Computed values

PBEsol ΔSCF on r2SCAN+rVV10 geometries predicts that a surface Hf atom (bonded to 4 F and 4 O; 2.3 Å below the adsorbate-free surface's top heavy atom; one of 4 alike) beside intact adsorbed NMe3 on F-terminated m-HfO2(-111) (18.3 F nm⁻²) (adsorption density 0.76 nm⁻²) (remark: its lab check passed, but had no case like this; the surface is metastable, as it has a lower form; its calibration, in a metal, may not carry over; a bond of the surface opens; less sure for a transition metal in a compound) has a core-level Hf 4f7/2 binding energy (from the vacuum level of the adsorbate-free surface, calibrated to one measured line) of 24.24 eV.